Simulation summary

With r2SCAN with HSE06's shift, we obtain for amorphous Ti26Si7.3O66.7 (remark: a learned potential made the glass) a calculated Tauc band gap of 4.11 eV and a n(633 nm) of 2.189.